| Crystal | Symmetry | System | Method | Remark | Result |
|---|---|---|---|---|---|
| bare Si₀.₅Ge₀.₅(100)-p(2×2) with asymmetric dimers | - | one impact of a neutral 25 eV Ar atom, incident along the normal, on a line that passes 0.68 Å from Ge 4.4 Å below the top and 1.25 Å from Si 5.8 Å below the top, slab at 0 K, at the moment of the greatest force on the projectile | RPBE on r2SCAN geometries | not checked against measurements; one trajectory, not a mean | potential energy (relative to the slab at rest and the projectile far away) 18.09 eV |
| methylated a-SiO₂ representing SiOCH, with surface densities of 2.8 nm⁻² for Si-CH₃ and 1.4 nm⁻² for OH | - | reaction O-H* + RuCpEt(CO)2 → O-Ru(C5H5)(CO)2* + C2H6 (RuCpEt(CO)2 = dicarbonyl(cyclopentadienyl)(ethyl)ruthenium) at a full inhibitor layer of (dimethylamino)trimethylsilane (bound by SiMe3(NMe2) + H* → SiC3H9* + C2H7N; 0.7 per nm²), 1.45 nm² surface unit cell, gas-phase pressure of 10 Pa | transition-state theory on HSE06-D3(BJ)//r2SCAN+rVV10 | not checked against measurements; a higher saddle may lie on the way; an unconfirmed saddle; one patch of a glass that a learned potential made; the slab may have a lower form; with estimated vibrations | log10 of the rate constant of the reaction from the adsorbed state in s⁻¹ (250 °C) -15.2 |
| amorphous InGaZnO4 (cooled at 3 K/ps) | - | O atom (neighbours Ga at 2.02 Å (which has 5 O), In at 2.12 Å (5 O), In at 2.18 Å (6 O), Zn at 2.20 Å (5 O)), defect-free, quenched sample 3, 1 eV broadening, energy scale calibrated to ZnO's measured peak | LAK with a full core hole on r2SCAN geometries | such values missed their lab check; a learned potential made the glass | onset of the O K-edge absorption (where the cross-section reaches 0.25 Mb) 531.55 eV; centroid of the O K-edge absorption (over 528 to 548 eV) 538.41 eV; peak energy of the O K-edge absorption (1st of 3 peaks) 533.4 eV; peak energy of the O K-edge absorption (2nd of 3 peaks) 536.1 eV; peak energy of the O K-edge absorption (3rd of 3 peaks) 540.4 eV |
| the aqueous equilibrium [Zn(H2O)6]²⁺ + H3SiO4⁻ ⇌ [Zn(H3SiO4)(H2O)5]⁺ + H2O | - | ligand, in any protonation state: silicate | r2SCAN-D4/SMD//B3LYP-D4 with no outer waters | the same calculation in ωB97M-V/SMD missed its lab check; the method's mean absolute error on like measurements is 8.8 log units | log10 of the binding constant at 25 °C 10.1 |
| Si (silicon) | - | zinc on a lattice site next to the hydrogen interstitial, charge 0, spin 1/2, about C1 symmetry, nucleus: Si with 3 Si at 2.32 to 2.35 Å and 1 Zn at 2.39 Å, with the most spin | r2SCAN on HSE06 geometries | probably depends on the cell's size | net spin on the atom (in its Voronoi cell) 0.138 electrons |
| F at the coincidence interface of Rh(111) with two sheets of graphene | - | one solute atom per 0.81 nm², matched at 13:16 surface cells, rotated by 13.9°, graphene strained by -1.6% and -1.6% | RPBE+D4 | not checked against measurements; an idealized interface, with no sites tried inside the graphene | segregation energy from a substitutional site in bulk Rh (negative if bound) (most stable site) -3.46 eV |
| Al in place of one Ru atom 2.1 Å below the Al/Ru-terminated RuAl(110) surface | - | - | BEEF-vdW on rescaled rev-vdW-DF2 geometries | the same calculation in rev-vdW-DF2 missed its lab check on pure metals | substitution energy (Al taken from solid Al, Ru returned to solid Ru) -0.24 eV; segregation energy (from the like site 4.2 Å deep, negative if this site is favored) -0.53 eV |
| the reaction MoCl* + H* → Mo* + HCl* on hexagonal MoSi2(10-11) | - | - | non-spin-polarized r2SCAN+rVV10//rev-vdW-DF2 in VASP | the same calculation in rev-vdW-DF2 missed its lab check; these minima needn't be the lowest | forward barrier from the local minimum just before the transition state 2.286 eV; reverse barrier from the local minimum just after the transition state 0.012 eV |
| bare (0001) face of cobalt | - | reaction MoCl5 → MoCl4* + Cl* at a full inhibitor layer of aniline (bound by aniline → C6H6N* + ½ H2; 2.0 per nm²), less one molecule per cell,, 1.47 nm² surface unit cell, gas-phase pressure of 10 Pa | transition-state theory on rev-vdW-DF2//r2SCAN+rVV10 | not checked against measurements; an unconfirmed saddle; its electronic state is in doubt; with estimated vibrations | log10 of the reverse rate constant in s⁻¹ (400 °C) 10.7; log10 of the forward rate per site in s⁻¹, ignoring the reverse reaction (400 °C) 4.1 |
| H₂S on clean IrO₂(110) | - | molecularly adsorbed at 0.83 per nm² | r2SCAN+rVV10 | the thin slab distorts; at best metastable, as a reacted form is lower in r2SCAN+rVV10 | shortest bond from adsorbate S to surface Ir 2.31 Å; largest change in S-H bond length on adsorption 0.014 Å |
| non-crystalline Ga-Zn oxide of metal composition Ga:Zn = 2:1 | - | O atom (bonded to 3 Ga; 2.50 Å from the defect) at an O vacancy holding one H (charge +1; as H on metal; the missing O was bonded to 3 Ga; nearest metals Ga at 1.8 Å, Ga at 2.0 Å, Ga at 2.3 Å, Ga at 3.3 Å and Zn at 3.4 Å) | HSE06 on r2SCAN geometries | such values missed their lab check; a learned potential made the glass | quadrupole coupling C_Q of ¹⁷O 5.67 MHz |
| hydroxylated monoclinic HfO2(-111), with 2.3 terminal OH and 2.3 bridging OH per nm² | - | C atom (in C6H16HfN2; bonded to 3 H and N; C-N 1.47 Å) of the adsorbed product of the step O-H* + O-Hf(NEtMe)3* → (O)2Hf(NEtMe)2* + HNEtMe (earlier: Hf(NEtMe)4 binds at O-H and loses NEtMe as HNEtMe), coverage 0.76 per nm² | r2SCAN+rVV10 | the product may have lower forms | shortest bond length C-H 1.09 Å; longest bond length C-H 1.10 Å; height above the adsorbate-free surface's top heavy atom 1.3 Å |
| gas-phase ion-pair formation e⁻ + MoEtCl4 → MoCl4⁻ + C2H5⁺ + e⁻ | - | - | r2SCAN-D4//ωB97X-D3(BJ) | not checked against measurements | thermochemical threshold energy at 0 K 6.66 eV |
| 3C-silicon carbide | - | hydrogen interstitial | HSE | - | highest stable charge 1 e; lowest stable charge -1 e |
| wurtzite-type Al₀.₇₅Sc₀.₂₅N with lanthanum substituted on 16.7% of the cation sites | - | zero stress, one Al₂₈Sc₁₂La₈N₄₈ special quasirandom structure (SQS) | r2SCAN+rVV10 | - | static permittivity perpendicular to c (at fixed strain) 12.76; static permittivity along c (at fixed strain) 16.04 |
| oxygen vacancy near the a-La₂O₃/a-SiO₂ interface | - | 0.5 Å into the amorphous La2O3 from interface 1, total charge +2, reaction: H in the O vacancy + H on a nearby anion → the vacancy + H2 | r²SCAN | one path at one site in one model; the end is hardly a minimum; not checked against measurements | reaction energy (final less initial state) 3.44 eV |
| MoO₂(C₂H₅)I* dissociation into MoO₂I* and C₂H₅* on Mo(110) | - | - | r2SCAN+rVV10//rev-vdW-DF2 | this method puts whole depositions too far uphill; a bond is so stretched that an adsorbate may be little more than its pieces | reaction energy (each species adsorbed separately) -0.52 eV |
| amorphous 2:3:1 indium-gallium-zinc oxide | - | H atom (of a hydroxyl; nearest O at 0.969 and 1.94 Å; its O has Ga at 2.05 Å (which has 5 O), Ga at 2.09 Å (6 O), In at 2.38 Å (5 O)) at interstitial H (charge -1; as a hydroxyl; nearest metals Ga at 2.3 Å, Ga at 2.4 Å, Ga at 2.5 Å, In at 2.5 Å and In at 2.8 Å) | HSE06 on r2SCAN geometries | such values missed their lab check, which had only other elements; a learned potential made the glass; it may ionize in a larger cell; metals trap two of the electrons, and in HSE06 such forms are almost never as stable as charge +1 | quadrupole coupling C_Q of ²H 0.282 MHz; field-gradient asymmetry η 0.02 |
| (0001) face of beta-Si₃N₄ covered with 6.0 OH and 6.0 NH per nm² | - | ordered monolayer of the aminosilane C15H35NSi (O-H* + R-SiMe2(NMe2) → O-SiMe2R* + HNMe2, R = undecyl), 2 molecules/nm², 1 per cell | r2SCAN+rVV10 on rev-vdW-DF2 geometries | not checked against measurements | reaction energy per molecule (from the uncoated surface and the gas, negative if favourable) -1.56 eV |
| gas-phase electron-impact dissociative ionization e + SbOBr → SbBr⁺ + O + 2e | - | - | r2SCAN-D4//ωB97X-D3(BJ) | not checked against measurements | thermochemical threshold energy at 0 K 12.78 eV |
| the gas-phase dissociation GaCl3(OH2) → GaCl2(OH2) + Cl | - | - | r2SCAN-D4//ωB97X-D3(BJ) | not checked against measurements | bond dissociation energy at 0 K 4.26 eV |
| polar orthorhombic (Pca21) Hf0.5Zr0.5O2 with Sc on 6.25% of the cation sites, compensating vacancies on 1.56% of the O sites and uncompensated vacancies on 3.12% of the O sites | - | stress-free, one quasi-random Hf15Zr15Sc2O61 cell | GGA-PBEsol | not checked against measurements | mean static permittivity (at fixed strain) 24.4; mean optical permittivity 5.77; static permittivity along the long axis a (at fixed strain) 21.3; static permittivity along b (at fixed strain) 25.9; static permittivity along the polar axis c (at fixed strain) 26.1 |
| the transition state of the gas-phase abstraction Pt(MeCp)(CH3)3 + CH3 → Pt(cyclo[C(CH2)CHCHCHCH])(CH3)3 + CH4 | - | doublet path | ωB97X-D3(BJ) | - | C-H distance (breaking bond) 1.29 Å; C-H Mayer bond order (breaking bond) 0.56; C-H distance (forming bond) 1.41 Å; C-H Mayer bond order (forming bond) 0.49 |
| aqueous conversion of [WF5(OH)] (octahedral, singlet) to [WF5(OH)(H2O)] (pentagonal bipyramidal, singlet) | - | balancing H2O in the liquid state | LC-ωPBE-D3(BJ)/SMD//B3LYP-D4 with no outer waters | not checked against measurements | standard Gibbs energy change at 25 °C 32.6 kJ/mol |
| gaseous Ir(CO)(N2) | - | name: carbonyl(dinitrogen)iridium | binary-encounter-Bethe (BEB) theory on Hartree-Fock orbitals with an ωB97M-V threshold | not checked against measurements; Hartree-Fock's electronic state may differ from DFT's | electron-impact ionization rate coefficient (Maxwellian electrons, kT = 2 eV) 5e-16 m³/s; electron-impact ionization rate coefficient (Maxwellian electrons, kT = 3 eV) 3.3e-15 m³/s; electron-impact ionization rate coefficient (Maxwellian electrons, kT = 5 eV) 1.8e-14 m³/s; electron-impact ionization rate coefficient (Maxwellian electrons, kT = 10 eV) 8.2e-14 m³/s |
| wurtzite-type Al₀.₆₇Sc₀.₃₃N with gallium substituted on 8.33% of the cation sites | - | (0001) film, +3% biaxial strain, one Al₂₈Sc₁₆Ga₄N₄₈ SQS | r²SCAN | not checked against measurements | longitudinal sound speed along c at open circuit 8.13 km/s |
| non-crystalline In-Ga oxide of metal composition In:Ga = 2:1 | - | O atom (bonded to 2 In and 2 Ga at 1.88 to 2.38 Å), no defects, quench #1 | r2SCAN with semicore states | such values missed their lab check; a learned potential made the glass | quadrupole coupling C_Q of ¹⁷O -2.08 MHz |
| hydroxylated β-Ga2O3(010), with 5.8 terminal OH and 5.8 bridging OH per nm² | - | reaction O-GaMe2* + N2O → O-GaMe(OMe)* + N2 (oxidant's insertion; following O-H* + GaMe3 → O-GaMe2* + CH4; the grafted Ga is bonded to one O and one OH of the surface), 1.37 nm² cell | rev-vdW-DF2//r2SCAN+rVV10 | not checked against measurements | adsorption energy before reaction (negative if bound) -0.29 eV; reaction energy (from the separated reactants to the separated products) -2.73 eV; reaction energy (from the separated reactants to the separated products, at the best site found) -3.13 eV; reaction energy (from the separated reactants to the adsorbed products, before desorption) -2.84 eV; desorption energy of the gaseous product 0.11 eV |
| TiSi₂ (titanium disilicide) | Fddd, No. 70 | free-standing 1.7 nm thick (001) film, slab of 8 atomic planes plus an ordered array of 5.1 fluorine adatoms per nm² on the upper face, indexed with a shortest and c longest | r²SCAN | not checked against measurements | adsorption energy per F atom (against ½ F2, negative if bound, without zero-point energy) -4.68 eV |
| non-crystalline In-Zn oxide of metal composition In:Zn = 1:3 | - | O atom (bonded to 4 Zn; 3.20 Å from the defect) at interstitial H (charge +1; as a hydroxyl; nearest metals Zn at 2.3 Å, In at 2.7 Å, Zn at 2.7 Å, Zn at 2.8 Å and In at 2.8 Å) | r²SCAN | not checked against measurements; a learned potential made the glass; without the cell's charged background, about 0.2 eV higher per unit of positive charge; with the core hole its sign may differ | initial-state O 1s binding-energy shift (relative to its element's mean in the defect-free film) -0.09 eV; initial-state O 1s binding-energy shift (relative to the same atom without the defect) -0.09 eV |
| gaseous bis(acetylacetonato)nickel (Ni(acac)2) | - | Ni atom (bonded to 4 O), molecule in vacuo | RPBE ΔSCF on r2SCAN+rVV10 geometries | its lab check passed, but lacked some of these elements; functionals disagree widely; less sure for a transition metal in a compound | core-level Ni 2p3/2 binding-energy shift (relative to Ni bonded to 4 C in gaseous Ni(CO)4) -2.27 eV |
| non-crystalline In-Zn oxide of metal composition In:Zn = 2:1 | - | In atom (bonded to 6 O; 3.78 Å from the defect) at an O vacancy holding two H (charge +2; as one H on metal and a hydroxyl; the missing O was bonded to 2 In and 2 Zn; nearest metals In at 2.0 Å, Zn at 2.1 Å, In at 2.7 Å, Zn at 3.3 Å and Zn at 3.4 Å) | r²SCAN | not checked against measurements; a learned potential made the glass; without the cell's charged background, about 0.2 eV higher per unit of positive charge; with the core hole its sign may differ | initial-state In 1s binding-energy shift (relative to its element's mean in the defect-free film) -0.06 eV; initial-state In 1s binding-energy shift (relative to the same atom without the defect) 0.01 eV |